First-principles data

The band of the antisymmetric Si-Cl stretch of Cl bonded to Si (2 modes per cell) at the reacting site after the step O-SiMe3* + SiCl4 → O-SiCl3* + SiMe3Cl (earlier: SiMe3(NMe2) binds at O-H and loses NMe2 as HNMe2) on α-cristobalite SiO2(101) with 4.9 single silanols per nm² (1.6 nm² cell) was studied in rev-vdW-DF2 (remark: the product may have lower forms), where its mean length of the stretching bonds equals 2.040 Å.